{"compound": "La2RhSn4", "space_group": "Amm2", "system": "(110) surface, 6.5 Å film", "method": "HSE06", "remark": "doubtful: it includes the strain energy of another functional's geometry", "surface energy [J/m²]": 0.8}
{"compound": "(110) Ga2PdRu surface", "space_group": "Fm-3m", "system": "t_film = 8.5 Å", "method": "r2SCAN+SOC", "remark": "doubtful: it includes the strain energy of another functional's geometry", "surface energy [J/m²]": 1.3}
{"compound": "(11-20) Al2As2Sr surface", "space_group": "P6_3/mmc", "system": "t_film = 8.0 Å", "method": "LDA", "remark": "doubtful: it includes the strain energy of another functional's geometry", "surface energy [J/m²]": 0.9}
{"compound": "(100) CoRuSc4 surface", "space_group": "I422", "system": "t_film = 9.4 Å", "method": "r2SCAN+rVV10", "surface energy [J/m²]": 1.4}
{"compound": "MoCoGe4", "space_group": "Pmc21", "system": "(110) surface, 9.5 Å film", "method": "r2SCAN+rVV10", "remark": "doubtful: it includes the strain energy of another functional's geometry", "surface energy [J/m²]": 1.5}
{"compound": "(10-10) AgBiCa surface", "space_group": "P6_3mc", "system": "t_film = 8.3 Å", "method": "r²SCAN", "surface energy [J/m²]": 0.8}
{"compound": "(110) Pd2VZn surface", "space_group": "P4/mmm", "system": "t_film = 3.9 Å", "method": "r²SCAN", "surface energy [J/m²]": 1.9}
{"compound": "La2FeCoCGe2", "space_group": "Cm", "system": "(010) surface, 10.1 Å film", "method": "LDA", "remark": "doubtful: it includes the strain energy of another functional's geometry", "surface energy [J/m²]": 1.9}
{"compound": "(100) CNTi2W2 surface", "space_group": "I-4m2", "system": "t_film = 8.4 Å", "method": "PBEsol", "surface energy [J/m²]": 2.4}
{"compound": "(100) AlNO2Zn2 surface", "space_group": "Cmc2_1", "system": "t_film = 4.7 Å", "method": "r2SCAN+D3(BJ)-ATM", "surface energy [J/m²]": 1.2}
{"compound": "(001) AuBa2O4 surface", "space_group": "I4/mmm", "system": "t_film = 12.9 Å", "method": "HSE12s", "remark": "doubtful: it includes the strain energy of another functional's geometry", "surface energy [J/m²]": 0.5}
{"compound": "Rh3Cu", "space_group": "I4/mmm", "system": "(100) surface, 7.5 Å film", "method": "r²SCAN", "surface energy [J/m²]": 2.4}
{"compound": "(11-20) BiGeLiTe3 surface", "space_group": "P3m1", "system": "t_film = 8.5 Å", "method": "vdW-DF3-opt2", "remark": "doubtful: it includes the strain energy of another functional's geometry", "surface energy [J/m²]": 0.4}
{"compound": "CuZnOS", "space_group": "P3m1", "system": "(11-20) surface, 5.0 Å film", "method": "vdW-DF2", "remark": "doubtful: it includes the strain energy of another functional's geometry", "surface energy [J/m²]": 0.6}
{"compound": "WAl", "space_group": "P4/nmm", "system": "(100) surface, 13.0 Å film", "method": "SOGGA", "surface energy [J/m²]": 3.1}
{"compound": "(010) Pt3S2Se2Te2 surface", "space_group": "Cm", "system": "t_film = 7.7 Å", "method": "PBEsol", "surface energy [J/m²]": 1.0}
{"compound": "HfNbCSn", "space_group": "P63mc", "system": "(11-20) surface, 8.1 Å film", "method": "HSE06", "remark": "doubtful: it includes the strain energy of another functional's geometry", "surface energy [J/m²]": 2.0}
{"compound": "(11-20) AsCTi2 surface", "space_group": "R-3m", "system": "t_film = 7.9 Å", "method": "LDA", "remark": "doubtful: it includes the strain energy of another functional's geometry", "surface energy [J/m²]": 2.3}
{"compound": "(10-10) Ni2Pd surface", "space_group": "P-3m1", "system": "t_film = 4.5 Å", "method": "PET-OMat-S (machine-learned potential)", "surface energy [J/m²]": 1.8}
{"compound": "(10-10) CaPd2Sn surface", "space_group": "P6_3/mmc", "system": "t_film = 7.9 Å", "method": "r2SCAN+D3(BJ)-ATM", "surface energy [J/m²]": 1.4}
{"compound": "(100) Cu3Ni2Y2 surface", "space_group": "C2/m", "system": "t_film = 4.4 Å", "method": "BEEF-vdW", "remark": "doubtful: it includes the strain energy of another functional's geometry", "surface energy [J/m²]": 1.1}
{"compound": "(11-20) ordered In0.75Al0.25Sb surface", "space_group": "P3m1", "system": "t_film = 4.5 Å", "method": "r²SCAN", "surface energy [J/m²]": 0.4}
{"compound": "SrCaNI", "space_group": "R-3m", "system": "(11-20) surface, 9.6 Å film", "method": "HSE06", "surface energy [J/m²]": 0.5}
{"compound": "(110) AuBa2La surface", "space_group": "P4mm", "system": "t_film = 11.1 Å", "method": "HSE06", "remark": "doubtful: it includes the strain energy of another functional's geometry", "surface energy [J/m²]": 0.4}